Calculated properties

DFT (LDA) run on Rb2As2SSe3 in #1, Pb-for-As substitution (site 1 of 2), 1-in-8 replacement finished: net spin moment of the cell = 1 μB, largest spin moment on one atom = 0.262 μB
DFT-HSE06 run on RuCoCu in P-3m1, (10-10) surface, 6.7 Å film finished: largest spin moment on one atom = 2.273 μB
rVV10 run on TaWS3Se in P1, Cl substituting for Se (next to 2 Ta and 1 W), 1 in 4 finished: density of states within about 0.4 eV of the Fermi level = 0.395 states/eV per atom
OFR2 run on ScHfN2 in P4/mmm, (110) surface, 11.2 Å film finished: work function = 1.98 eV
HISS run on ZrTiPt2Si2 in #26, Ni-for-Pt substitution (next to 2 Pt, 4 Si, 4 Ti and 2 Zr), 1-in-8 replacement (remark: doubtful: the average over energy may be far from the value at the Fermi level itself, and can even change the other way) finished: density of states within about 0.4 eV of the Fermi level = 0.158 states/eV per atom
TM run on CdHg3S2Te2 in #38 finished: energy of formation = -0.16 eV/atom
DFT-HSE06 run on AgZn2AlS4 in I-42m finished: computed widest gap near the Fermi level = 3.093 eV, computed gap between filled and empty levels = 3.093 eV
vdW-DF-cx run on SiGe (001) in #51, 16.6 Å thick hydrogen-passivated film finished: ionization energy = 4.54 eV
vdW-DF2 run on ScRh3B4 in P63/m, Y substituting for Sc, 1 in 4 (remark: doubtful: it includes the strain energy of another functional's geometry) finished: substitution energy = 0.52 eV
DFT-PBEsol run on FeAg4Pd2Cu2 in #8 finished: net moment = 0.40 μB/atom
SCAN+rVV10 run on MgAs2O6 in P-31m, (11-20) surface, 4.8 Å film finished: computed band gap = 2.62 eV
PBEsol+U run on Sn2NiF6 in P-3, (10-10) surface, 20.3 Å film finished: largest spin moment on one atom = 1.801 μB